Simulation summary

N4NbSc2Zr [#10]
functional: r2SCAN
daylight through a 10 nm film: 65 %
width of hyperbolic range: 0.08 eV
mean interband ε2 from 800 to 2500 nm: 15

Ca6ThTe8 [Fm-3m]
functional: r²SCAN+rVV10
formation energy: -1.81 eV/atom

La5S8 [#82]
functional: r²SCAN+rVV10
mean Bader basin volume (La): 20.4 Å³
mean Bader basin volume (S): 28.4 Å³

Fe2Sc3Sn4 [#12]
functional: r2SCAN
mean Bader charge (Sc): 1.48 e
mean Bader charge (Fe): -0.28 e
mean Bader charge (Sn): -0.97 e

AcBr8InSn2 [#2]
functional: r²SCAN+rVV10
electrons per atom (filled shells, Sn 5s): 1.9
band centre from the valence band top (filled shells, Sn 5s): -5.31 eV
electrons per atom (filled shells, Sn 5p): 1.5
electrons per atom (filled shells, Br 4p): 5.3
band centre from the valence band top (filled shells, Br 4p): -2.52 eV

Y6CoSn2 [Imm2]
functional: r2SCAN
formation energy: -0.49 eV/atom

AgAuPdPt [#160]
functional: HSE06
calculated band gap: 0.00 eV

CaMg5Se6 [#12]
functional: HSE06
calculated least direct gap: 3.37 eV
calculated band gap with spin-orbit coupling: 2.89 eV
calculated least direct gap with spin-orbit coupling: 3.23 eV

BCuHg2S4 [#82]
functional: r2SCAN
mean Bader charge (Cu): 0.54 e
mean Bader charge (Hg): 0.58 e
mean Bader charge (B): 1.60 e
mean Bader charge (S): -0.83 e

Mn5NbTi4 [#123]
functional: r2SCAN
permittivity at 633 nm (ε1): 6.8
permittivity at 633 nm (ε2): 21

F6MgMn [#148]
functional: r²SCAN+U
Curie temperature: 1.9 K
mean field temperature: 2.4 K
Curie Weiss temperature: 2.4 K
magnon bandwidth: 0.62 meV
spin wave stiffness: 1.8 meV Å²
exchange stiffness: 0.02 pJ/m

InIrRhZn [#216]
functional: r2SCAN
mean Bader charge (Rh): -0.47 e
mean Bader charge (Ir): -0.92 e
mean Bader charge (Zn): 0.55 e
mean Bader charge (In): 0.84 e

GaMnNi4 [#12]
functional: r2SCAN
largest spin moment within a sphere: 3.49 μB

Co3H4O9Si2 [#157]
functional: r²SCAN+U+rVV10
Curie Weiss temperature: 13 K

CsSF5 [P21/m]
functional: r²SCAN shifted to the HSE06 gap
onset of direct absorption at 1 per μm: 6.76 eV
calculated onset above band gap: 0.05 eV
onset of direct absorption at 10 per μm: 7.01 eV
direct absorption at 589 nm: 0.00 per μm
efficiency of an ideal solar cell 0.5 μm thick by direct absorption: 0.0 %

SrCu7O12 [Im-3]
functional: r2SCAN
states at the Fermi level per eV per atom of its element (Sr 4d): 0.016
states at the Fermi level per eV per atom of its element (Cu 3d): 0.33
states at the Fermi level per eV per atom of its element (O 2p): 0.46

CoCuMnO4 [#91]
functional: r²SCAN+U
mean Bader charge (Cu): 0.89 e
mean Bader charge (Co): 1.48 e
mean Bader charge (Mn): 1.95 e
mean Bader charge (O): -1.08 e

Li2PuSe6Sn3 [#12]
functional: HSE06
remark: HSE06 closes the semilocal gap, though in our runs on magnetic salts it nearly always widened so narrow a gap, so its electrons may have settled in another state
calculated band gap: 0.00 eV

Co12O35Sr18 [#1]
functional: r²SCAN+U
energy above hull: 18 meV/atom
density: 5.23 g/cm³

Ba2Ir3O12Pd [#166]
functional: r2SCAN
nearest neighbours (Ir–O): 1.90 Å
nearest neighbours (Pd–O): 2.01 Å
nearest neighbours (Ba–O): 2.90 Å

Ba2CuPt3Zn4 [#115]
functional: r2SCAN
states at Fermi level with spin-orbit coupling: 0.37 per eV per atom

BF5Tl [#2]
functional: r2SCAN
volume: 15.4 Å³/atom

La5NiRe3O16 [P-1]
functional: r²SCAN+U
nearest neighbours (Re–O): 1.90 Å
nearest neighbours (Ni–O): 2.08 Å
nearest neighbours (La–O): 2.40 Å

Ba2SrMoO6 [P21/c]
functional: r2SCAN
electron density of states mass: 1.5 m_e
effective density of conduction states at 300 K: 4.4e+19 per cm³
distance to the next conduction band: 0.00 eV
hole mass: 5.7 m_e
hole density of states mass: 7.6 m_e
effective density of valence states at 300 K: 5.3e+20 per cm³

thallium hexafluorophosphate [#148]
functional: HSE06
calculated least direct gap: 7.42 eV
calculated band gap with spin-orbit coupling: 7.03 eV
calculated least direct gap with spin-orbit coupling: 7.09 eV

Cl8CrLi5 [#65]
functional: r²SCAN+U
other spins edge below the valence band top: 0.21 eV
other spins edge above the conduction band bottom: 1.29 eV

Ag2BaF8Si [#10]
functional: r2SCAN
mean electron effective mass: 0.60 m_e

Cu3Pd4Ti2 [#12]
functional: r2SCAN
nearest neighbours (Cu–Cu): 2.62 Å
nearest neighbours (Ti–Pd): 2.62 Å
nearest neighbours (Pd–Cu): 2.63 Å

FH6NaO6Te [#146]
functional: r²SCAN+rVV10
gap slope with pressure: 51.9 meV/GPa
calculated gap slope with log volume: -2.10 eV
calculated least direct gap slope with log volume: -1.86 eV
hydrostatic bulk modulus: 40.5 GPa

FePt6Rh [#123]
functional: r2SCAN
nearest neighbours (Pt–Pt): 2.73 Å
nearest neighbours (Fe–Pt): 2.74 Å
nearest neighbours (Rh–Pt): 2.76 Å

Bi2LaMg [#123]
functional: r²SCAN+rVV10
reflectance (450 nm): 48 %
reflectance (550 nm): 46 %
reflectance (633 nm): 57 %
reflectance (650 nm): 60 %

GeO6Rb2Te [#146]
functional: HSE06
calculated band gap: 4.58 eV